DFT results

Within HISS, a Si dangling bond (backed by three Si) near the interface of SiO2 on Si0.75Ge0.25(001) strained to Si (0.8 Å into the Si0.75Ge0.25 from interface 2, total charge 0, reaction: Si-H → bare Si + H in a nearby bond) (remark: one path at one site in one model; more than one step, with one saddle converged; the same calculation in HSE06 missed its lab check) is found to have an E_a,fwd of 2.74 eV.
O vacancy close to the GaN(0001)/Al₂O₃ interface (4.8 Å into the amorphous Al2O3 from interface 1, the Ga face, (0001), of GaN against Al2O3, total charge 0, reaction: the O vacancy + H2 → 2 H on its cations) was studied in HISS (remark: one path at one site in one model; not checked against measurements), where its E_a,fwd equals 1.10 eV, its reverse barrier equals 2.38 eV and its energy difference between final and initial states, E_f − E_i equals -1.28 eV.
Within LC-ωPBE, a Si dangling bond (backed by three Si) near the interface of SiO2 on Si(001) (model 3) (0.8 Å into the Si from interface 2, total charge 0, reaction: Si• + H2 → Si-H + H) (remark: one path at one site in one model; the same calculation in HSE06 missed its lab check) is found to have an E_a,fwd of 0.98 eV.
an unsaturated bond on a Si atom bonded to three other Si atoms, close to the interface of Si₂N₂O on Si(001) (1.0 Å into the Si from interface 2, total charge 0, reaction: Si-H → H in one of that atom's back bonds) was studied in RPBE (remark: one path at one site in one model; the same calculation in HSE06 missed its lab check), where its E_a,fwd equals 1.54 eV, its reverse barrier equals 0.21 eV and its energy difference between final and initial states, E_f − E_i equals 1.34 eV.
Within RPBE, an unsaturated bond on a Ge atom bonded to three other Ge atoms, close to the interface of GeO₂ on Ge(001) (0.9 Å into the Ge from interface 1, total charge 0, reaction: Ge-H + H2O → Ge-OH + H2) (remark: one path at one site in one model; not checked against measurements) is found to have an E_a,fwd of 1.76 eV.
Within HISS, a C dangling bond (backed by three C, a C on a Si site of the top layer) near the interface of SiO2 on the polar faces of 4H-SiC (model 4) (0.9 Å into the 4H-SiC from interface 1, the Si face, (0001), of 4H-SiC against SiO2, total charge 0, reaction: C-H → bare C + H in a nearby bond) (remark: one path at one site in one model; the same calculation in HSE06 missed its lab check) is found to have an E_a,fwd of 4.95 eV.
an O vacancy near the interface of amorphous Al2O3 on amorphous InGaZnO4 (0.7 Å into the amorphous InGaZnO4 from interface 2, total charge +1, reaction: H in the O vacancy → the vacancy + H on a nearby anion) was studied in HISS (remark: one path at one site in one model; may include a change elsewhere in the stack; not checked against measurements), where its E_a,fwd equals 2.09 eV, its reverse barrier equals 1.06 eV and its energy difference between final and initial states, E_f − E_i equals 1.03 eV.
an O vacancy near the interface of amorphous Al2O3 on β-Ga2O3(-201) (1.1 Å into the amorphous Al2O3 from interface 1, total charge 0, reaction: the O vacancy + H2 → 2 H on its cations) was studied in HISS (remark: one path at one site in one model; not checked against measurements), where its E_a,fwd equals 0.42 eV, its reverse barrier equals 2.81 eV and its energy difference between final and initial states, E_f − E_i equals -2.39 eV.
Within r2SCAN+rVV10, an N dangling bond (backed by three Ga) near the interface of Si₃N₄ on the polar faces of GaN (0.8 Å into the GaN from interface 2, the N face, (000-1), of GaN against Si3N4, total charge 0, reaction: N• + H2 → N-H + H) (remark: one path at one site in one model; the released atom ends up bonded, not free; the reactants have a lower arrangement; not checked against measurements) is found to have an E_a,fwd of 0.23 eV.
Within HSE06, Si dangling bond back-bonded to two Si and one O near the interface of the HfO₂/SiO₂/Si(001) stack (0.5 Å into the Si from interface 4, the lower (001) face of Si against SiO2, total charge +1, reaction: Si-H + H on an anion → bare Si + H2) (remark: one path at one site in one model; the reactants have a lower arrangement; this method missed its lab check) is found to have an E_a,fwd of 0.90 eV and an energy difference between final and initial states, E_f − E_i of 0.32 eV.
Within HISS, vacant O site near the boundary between non-crystalline SiO₂ and non-crystalline InGaZnO₄ (model 2) (3.2 Å into the amorphous InGaZnO4 from interface 1, total charge +1, reaction: H in the O vacancy → the vacancy + H on a nearby anion) (remark: one path at one site in one model; an end point may not be fully relaxed; not checked against measurements) is found to have an E_a,fwd of 1.50 eV, a reverse barrier of 0.50 eV and an energy difference between final and initial states, E_f − E_i of 0.99 eV.
Within HISS, an O vacancy near the interface of Si4O5N2 on Si(001) (4.7 Å into the amorphous Si4O5N2 from interface 1, total charge 0, reaction: among the atoms of Si-Si + H2, a step that breaks H-H and forms Si-H and Si-H) (remark: one path at one site in one model; a more direct path may be much lower; may include a change elsewhere in the stack; not checked against measurements) is found to have an E_a,fwd of 1.16 eV and a reverse barrier of 4.22 eV.
a regular Ga-O bond near the interface of amorphous HfO2 on amorphous InGaZn4O7 (2.1 Å into the amorphous InGaZn4O7 from interface 1, total charge 0, reaction: Ga-O + H2 → Ga-H + H-O) was studied in r2SCAN+rVV10 (remark: one path at one site in one model; not checked against measurements), where its E_a,fwd equals 0.25 eV.
a regular Si-O bond near the interface of HfO2/SiO2 on Si0.75Ge0.25(001) strained to Si (0.5 Å into the amorphous SiO2 from interface 1, the upper (001) face of Si0.75Ge0.25 against SiO2, total charge 0, reaction: Si-O + NH3 → Si-NH2 + H-O) was studied in r2SCAN (remark: one path at one site in one model; not checked against measurements), where its E_a,fwd equals 3.12 eV.
Within r2SCAN+rVV10, regular In–O bond near the interface between amorphous In₃GaZn₂O₈ and amorphous Al₂O₃ on top of it (1.7 Å into the amorphous In3GaZn2O8 from interface 1, total charge 0, reaction: among the atoms of In-O + HF, a step that breaks In-O, Zn-O, O-Al and O-H and forms Ga-F, In-O, In-O and O-H) (remark: one path at one site in one model; a more direct path may be much lower; not checked against measurements) is found to have an E_a,fwd of 0.74 eV and a reverse barrier of 1.64 eV.
Within LC-ωPBE, an unsaturated bond on a Si atom bonded to three other Si atoms, close to the interface of HfO₂ on Si(001) (0.6 Å into the Si from interface 1, the upper (001) face of Si against HfO2, total charge 0, reaction: Si• + H2 → Si-H + H) (remark: one path at one site in one model; the released atom ends up bonded, not free; the same calculation in HSE06 missed its lab check) is found to have an E_a,fwd of 1.08 eV, a reverse barrier of 0.72 eV and an energy difference between final and initial states, E_f − E_i of 0.36 eV.